Q: What does PBE give for rocksalt calcium sulphide?
A: The electron effective mass is 0.43 m0.

Task: estimate the rev-vdW-DF2 result for AlBN2 [Pm] (+1.8% shear strain between [010] and [100]).
Answer: bulk modulus 137 GPa